Co2MgKCl8 (space group P-1)
functional: r²SCAN+U+rVV10
conduction-band effective mass at 17° from the normal to the (001) plane: 8.6 m_0
effective mass of electrons at an angle of 14° to the crystallographic b axis: 13 m_0

VKO3 (space group P21/m)
functional: r²SCAN
electron mass parallel to the b-axis: 2.7 m_0